formula & system & functional & e²qQ/h for ⁶⁹Ga [MHz] & ∫(ρ↑ − ρ↓) dV over the atom's Voronoi cell [electrons] \\
\hline
wurtzite gallium nitride & Li atom occupying a Ga lattice site complexed with a Mn atom occupying a Ga lattice site, charge 0, spin 1, about Cs symmetry, nucleus: Ga with 4 N at 1.93 to 2.01 Å, 3.2 Å from the atom with the most spin, mean of 2 alike & DD-PBE0 on HSE06 geometries & 19.9 & 0.009 \\